ZnAg5Ca6 (Cmmm) was studied in r²SCAN, where its reflectance at 450 nm equals 47 %, its reflectance at 550 nm equals 60 %, its reflectance at 633 nm equals 62 % and its reflectance at 650 nm equals 61 %. AlPtNiTi (F-43m) was studied in r²SCAN, where its reflectance at 450 nm equals 48 %, its reflectance at 550 nm equals 47 %, its reflectance at 633 nm equals 42 % and its reflectance at 650 nm equals 39 %.